First-principles data

4H-SiC, N–F complex (N(C)–F(C)), 4H polytype, charge +1, spin 1/2, on the hexagonal site of C and the quasi-cubic site of C, about C1 symmetry, nucleus: C with 4 Si at 1.88 to 1.91 Å, 4.87 Å from the atom with the most spin by HSE06 hybrid DFT (remark: this charge is never the stable one) => isotropic ¹³C hyperfine coupling a 26.6 MHz, axial ¹³C hyperfine coupling b (A∥ = a + 2b) 3.46 MHz, net spin on the atom (in its Voronoi cell) 0.033 electrons, net s spin on the atom (in its PAW sphere) 0.004 electrons, net p spin on the atom (in its PAW sphere) 0.018 electrons